DFT results

At the r2SCAN+U level, Y₂MnO₄(AsO₄) (No. 119) shows a 4d-projected electron count per Y site in the occupied bands of 1.1, an occupied Y 4d band center relative to the valence band maximum of -3.57 eV, a 3d-projected electron count per Mn site in the occupied bands of 4.8, an occupied Mn 3d band center relative to the valence band maximum of -4.33 eV, a 4s-projected electron count per As site in the occupied bands of 0.5 and an occupied As 4s band center relative to the valence band maximum of -8.88 eV.
At the DFT (r2SCAN) level, KBiCd2F8 (Pmmm) shows a 4d-projected electron count per Cd site in the occupied bands of 10, an occupied Cd 4d band center relative to the valence band maximum of -5.47 eV, a 2p-projected electron count per F site in the occupied bands of 5.7 and an occupied F 2p band center relative to the valence band maximum of -2.23 eV.
At the r2SCAN+rVV10 level, Na₃LaU₂Te₆ (No. 12) shows a 5s-projected electron count per Te site in the occupied bands of 1.7, an occupied Te 5s band center relative to the valence band maximum of -11.05 eV, a 5p-projected electron count per Te site in the occupied bands of 4.7 and an occupied Te 5p band center relative to the valence band maximum of -2.66 eV.
According to DFT (r2SCAN), NbCo₂Ru (No. 123) has a 4d-projected electron count per Nb site in the occupied bands of 4.3, a barycentre of the filled part of the Nb 4d band referenced to the Fermi energy of -3.07 eV, a 3d-projected electron count per Co site in the occupied bands of 7.7, a barycentre of the filled part of the Co 3d band referenced to the Fermi energy of -2.54 eV, a 4d-projected electron count per Ru site in the occupied bands of 7.4 and a barycentre of the filled part of the Ru 4d band referenced to the Fermi energy of -2.92 eV.
At the r2SCAN+rVV10 level, Sn3Sb8 (R-3m) shows a 5p-projected electron count per Sb site in the occupied bands of 3.2 and a barycentre of the filled part of the Sb 5p band referenced to the Fermi energy of -3.39 eV.
According to r2SCAN+U+rVV10, Rb₂LiNiCl₆ (No. 164) has a 4p-projected electron count per Rb site in the occupied bands of 6.0, a barycentre of the filled part of the Rb 4p band referenced to the Fermi energy of -8.82 eV, a 3d-projected electron count per Ni site in the occupied bands of 8.3, a barycentre of the filled part of the Ni 3d band referenced to the Fermi energy of -3.43 eV, a 3p-projected electron count per Cl site in the occupied bands of 5.6 and a barycentre of the filled part of the Cl 3p band referenced to the Fermi energy of -1.75 eV.
At the DFT (r2SCAN) level, Sc5MgAu4 (P4/mmm) shows a 3d-projected electron count per Sc site in the occupied bands of 1.9, a barycentre of the filled part of the Sc 3d band referenced to the Fermi energy of -2.13 eV, a 5d-projected electron count per Au site in the occupied bands of 9.6 and a barycentre of the filled part of the Au 5d band referenced to the Fermi energy of -5.22 eV.
According to DFT (r2SCAN), LaRhCuAl5 (Imm2) has a 3d-projected electron count per Cu site in the occupied bands of 9.7, a barycentre of the filled part of the Cu 3d band referenced to the Fermi energy of -4.14 eV, a 3p-projected electron count per Al site in the occupied bands of 2.1 and a barycentre of the filled part of the Al 3p band referenced to the Fermi energy of -3.51 eV.
According to DFT (r2SCAN), CsK5Ru2O9 (Pnma) has a 2p-projected electron count per O site in the occupied bands of 4.9 and an occupied O 2p band center relative to the valence band maximum of -3.41 eV.
At the r2SCAN+rVV10 level, C15H18ClNO4S (P21) shows a 2p-projected electron count per N site in the occupied bands of 3.5, an occupied N 2p band center relative to the valence band maximum of -5.15 eV, a 3p-projected electron count per S site in the occupied bands of 4.0, an occupied S 3p band center relative to the valence band maximum of -2.07 eV, a 3p-projected electron count per Cl site in the occupied bands of 5.1 and an occupied Cl 3p band center relative to the valence band maximum of -2.92 eV.
According to r2SCAN+rVV10, La₂GeS (No. 141) has a 5d-projected electron count per La site in the occupied bands of 2.0, a 4f-projected electron count per La site in the occupied bands of 0.1, a barycentre of the filled part of the La 4f band referenced to the Fermi energy of -1.60 eV, a 4s-projected electron count per Ge site in the occupied bands of 1.4, a barycentre of the filled part of the Ge 4s band referenced to the Fermi energy of -7.28 eV and a 4p-projected electron count per Ge site in the occupied bands of 3.0.
According to DFT (r2SCAN), Pr₂ZrS₅ (No. 62) has a 5d-projected electron count per Pr site in the occupied bands of 1.8, a 4d-projected electron count per Zr site in the occupied bands of 2.5, a 3p-projected electron count per S site in the occupied bands of 4.7 and an occupied S 3p band center relative to the valence band maximum of -2.45 eV.
At the DFT (r2SCAN) level, L12 NbRu₃ shows a 4d-projected electron count per Nb site in the occupied bands of 4.1, a barycentre of the filled part of the Nb 4d band referenced to the Fermi energy of -2.84 eV, a 4d-projected electron count per Ru site in the occupied bands of 7.2 and a barycentre of the filled part of the Ru 4d band referenced to the Fermi energy of -2.64 eV.
According to DFT (r2SCAN), La₅Pt₃ (No. 193) has a 5d-projected electron count per La site in the occupied bands of 2.2, a barycentre of the filled part of the La 5d band referenced to the Fermi energy of -2.08 eV, a 4f-projected electron count per La site in the occupied bands of 0.2, a barycentre of the filled part of the La 4f band referenced to the Fermi energy of -2.09 eV, a 5d-projected electron count per Pt site in the occupied bands of 8.9 and a barycentre of the filled part of the Pt 5d band referenced to the Fermi energy of -3.54 eV.
According to DFT (r2SCAN), La₆GeSi₂ (No. 71) has a 5d-projected electron count per La site in the occupied bands of 2.2, a barycentre of the filled part of the La 5d band referenced to the Fermi energy of -1.43 eV, a 4f-projected electron count per La site in the occupied bands of 0.1, a barycentre of the filled part of the La 4f band referenced to the Fermi energy of -1.18 eV, a 4s-projected electron count per Ge site in the occupied bands of 1.4 and a barycentre of the filled part of the Ge 4s band referenced to the Fermi energy of -7.92 eV.
At the DFT (r2SCAN) level, SrPt₂P (No. 180) shows a 5d-projected electron count per Pt site in the occupied bands of 9.0, a barycentre of the filled part of the Pt 5d band referenced to the Fermi energy of -3.80 eV, a 3p-projected electron count per P site in the occupied bands of 3.8 and a barycentre of the filled part of the P 3p band referenced to the Fermi energy of -5.01 eV.
At the DFT (r2SCAN) level, Ca2Lu2Sn2O (I4/mmm) shows a 5p-projected electron count per Sn site in the occupied bands of 3.8, a barycentre of the filled part of the Sn 5p band referenced to the Fermi energy of -1.84 eV, a 2p-projected electron count per O site in the occupied bands of 5.0 and a barycentre of the filled part of the O 2p band referenced to the Fermi energy of -6.00 eV.
According to r2SCAN+rVV10, UBr₂Cl₂ (No. 12) has a 6d-projected electron count per U site in the occupied bands of 2.2, a 5f-projected electron count per U site in the occupied bands of 2.8, an occupied U 5f band center relative to the valence band maximum of -0.76 eV, a 4p-projected electron count per Br site in the occupied bands of 5.2, an occupied Br 4p band center relative to the valence band maximum of -2.31 eV and a 3p-projected electron count per Cl site in the occupied bands of 5.2.
At the DFT (r2SCAN) level, Sc₂Ni₆Si (No. 164) shows a 3d-projected electron count per Sc site in the occupied bands of 1.9, a barycentre of the filled part of the Sc 3d band referenced to the Fermi energy of -2.46 eV, a 3d-projected electron count per Ni site in the occupied bands of 8.9, a barycentre of the filled part of the Ni 3d band referenced to the Fermi energy of -2.03 eV, a 3p-projected electron count per Si site in the occupied bands of 3.2 and a barycentre of the filled part of the Si 3p band referenced to the Fermi energy of -4.34 eV.
According to r2SCAN+U, MnIn₂OsO₈ (No. 65) has a 5d-projected electron count per Os site in the occupied bands of 4.8, an occupied Os 5d band center relative to the valence band maximum of -6.07 eV, a 2p-projected electron count per O site in the occupied bands of 4.9 and an occupied O 2p band center relative to the valence band maximum of -3.39 eV.
At the r2SCAN+rVV10 level, Cs₂LiHfSb₂ (No. 72) shows a 5p-projected electron count per Cs site in the occupied bands of 5.9, an occupied Cs 5p band center relative to the valence band maximum of -10.43 eV, a 5d-projected electron count per Hf site in the occupied bands of 2.9, an occupied Hf 5d band center relative to the valence band maximum of -1.94 eV, a 5s-projected electron count per Sb site in the occupied bands of 1.6 and an occupied Sb 5s band center relative to the valence band maximum of -9.08 eV.
At the r2SCAN+rVV10 level, C₁₅H₁₁ClN₂O₃ (No. 2) shows a 2p-projected electron count per N site in the occupied bands of 3.4, an occupied N 2p band center relative to the valence band maximum of -3.44 eV, a 3p-projected electron count per Cl site in the occupied bands of 5.1 and an occupied Cl 3p band center relative to the valence band maximum of -2.67 eV.
According to DFT (r2SCAN), GdAgO2 (P63/mmc) has a 4d-projected electron count per Ag site in the occupied bands of 9.7, an occupied Ag 4d band center relative to the valence band maximum of -2.48 eV, a 5d-projected electron count per Gd site in the occupied bands of 1.2, an occupied Gd 5d band center relative to the valence band maximum of -2.70 eV, a 4f-projected electron count per Gd site in the occupied bands of 7.1 and an occupied Gd 4f band center relative to the valence band maximum of -2.43 eV.
According to DFT (r2SCAN), Mg4Pt3Au (P4/mmm) has a 5d-projected electron count per Pt site in the occupied bands of 9.4, a barycentre of the filled part of the Pt 5d band referenced to the Fermi energy of -3.40 eV, a 5d-projected electron count per Au site in the occupied bands of 9.8 and a barycentre of the filled part of the Au 5d band referenced to the Fermi energy of -5.12 eV.
According to DFT (r2SCAN), Ti5MoSn2 (I4/mmm) has a 3d-projected electron count per Ti site in the occupied bands of 2.9, a barycentre of the filled part of the Ti 3d band referenced to the Fermi energy of -1.40 eV, a 4d-projected electron count per Mo site in the occupied bands of 5.5, a barycentre of the filled part of the Mo 4d band referenced to the Fermi energy of -1.79 eV, a 5s-projected electron count per Sn site in the occupied bands of 1.4 and a barycentre of the filled part of the Sn 5s band referenced to the Fermi energy of -8.20 eV.
According to DFT (r2SCAN), Ta₃Ga₂N (No. 213) has a 5d-projected electron count per Ta site in the occupied bands of 3.9, a barycentre of the filled part of the Ta 5d band referenced to the Fermi energy of -3.25 eV, a 4s-projected electron count per Ga site in the occupied bands of 0.9, a barycentre of the filled part of the Ga 4s band referenced to the Fermi energy of -8.33 eV, a 4p-projected electron count per Ga site in the occupied bands of 2.3 and a barycentre of the filled part of the Ga 4p band referenced to the Fermi energy of -4.46 eV.
According to DFT (r2SCAN), HfTiFe₂Co₂Al₂ (No. 115) has a 5d-projected electron count per Hf site in the occupied bands of 3.3, an occupied Hf 5d band center relative to the valence band maximum of -2.80 eV, a 3d-projected electron count per Ti site in the occupied bands of 2.9, an occupied Ti 3d band center relative to the valence band maximum of -2.18 eV, a 3d-projected electron count per Fe site in the occupied bands of 7.1 and an occupied Fe 3d band center relative to the valence band maximum of -1.42 eV.
According to DFT (r2SCAN), YZrAu (No. 11) has a 4d-projected electron count per Y site in the occupied bands of 2.1, a barycentre of the filled part of the Y 4d band referenced to the Fermi energy of -2.01 eV, a 4d-projected electron count per Zr site in the occupied bands of 3.2, a barycentre of the filled part of the Zr 4d band referenced to the Fermi energy of -1.50 eV, a 5d-projected electron count per Au site in the occupied bands of 9.5 and a barycentre of the filled part of the Au 5d band referenced to the Fermi energy of -5.34 eV.
At the DFT (r2SCAN) level, Rb2TlGaF6 (Fm-3m) shows a 4p-projected electron count per Rb site in the occupied bands of 6.0, an occupied Rb 4p band center relative to the valence band maximum of -9.28 eV, a 6s-projected electron count per Tl site in the occupied bands of 1.8, an occupied Tl 6s band center relative to the valence band maximum of -1.97 eV, a 6p-projected electron count per Tl site in the occupied bands of 0.4 and an occupied Tl 6p band center relative to the valence band maximum of -3.93 eV.
According to DFT (r2SCAN), BaIr₂ (No. 191) has a 5p-projected electron count per Ba site in the occupied bands of 6.0, a barycentre of the filled part of the Ba 5p band referenced to the Fermi energy of -13.15 eV, a 5d-projected electron count per Ir site in the occupied bands of 8.0 and a barycentre of the filled part of the Ir 5d band referenced to the Fermi energy of -2.95 eV.
According to DFT (r2SCAN), Ba₂MgGa₃Al₄ (No. 115) has a 3p-projected electron count per Al site in the occupied bands of 2.4 and a barycentre of the filled part of the Al 3p band referenced to the Fermi energy of -2.82 eV.
At the DFT (r2SCAN) level, Mg₁₄MnSn (No. 38) shows a 3d-projected electron count per Mn site in the occupied bands of 5.6, a barycentre of the filled part of the Mn 3d band referenced to the Fermi energy of -3.51 eV, a 5s-projected electron count per Sn site in the occupied bands of 1.8, a barycentre of the filled part of the Sn 5s band referenced to the Fermi energy of -7.59 eV, a 5p-projected electron count per Sn site in the occupied bands of 4.1 and a barycentre of the filled part of the Sn 5p band referenced to the Fermi energy of -3.06 eV.